Simulation summary

According to HSE06, a complex of a single vacancy and a substitutional N atom (VSi–NSi) in Si (spin magnetic moments of 1 and 0 μB in charge states 0 and -1, respectively) (remark: the spin is unsure; such energies were too low in their lab check) has a vertical emission energy if radiative (electron capture at charge 0) of 0.08 eV, a vertical photoionization energy (electron release from charge -1) of 0.63 eV, a vertical emission energy if radiative (hole capture at charge -1) of 0.51 eV and a vertical photoionization energy (hole release from charge 0) of 1.06 eV.

At the HSE06 on r²SCAN geometries level, an O atom (bonded to 2 In and 2 Zn at 1.95 to 2.30 Å) in a-InZnO (In:Zn = 5:1) (defect-free quenched configuration #1) (remark: such values missed their lab check; a learned potential made the glass) shows a quadrupole coupling C_Q of ¹⁷O of 1.34 MHz.

According to transition-state theory on ωB97M-V//PBE0-D3(BJ), the gas-phase reaction Zn(OiPr)2 → ZnH(OiPr) + Me2CO (remark: not checked against measurements) has a log10 of the high-pressure rate constant in s⁻¹ (200 °C) of -2.2, a log10 of the high-pressure rate constant in s⁻¹ (300 °C) of 0.4 and a log10 of the high-pressure rate constant in s⁻¹ (400 °C) of 2.3.

According to HSE06, a Ru vacancy in a stack of amorphous SiO2 between Ru(0001) electrodes with 1.1 more O per nm² (4.2 Å into the electrode, measured from interface 1, bonded to 12×Ru, 10.5×10¹³/cm²) (remark: one site in one model; run without spin; only its sign was checked against measurements) has a shift of the electron barrier (positive if the effective work function rises) of -0.02 eV.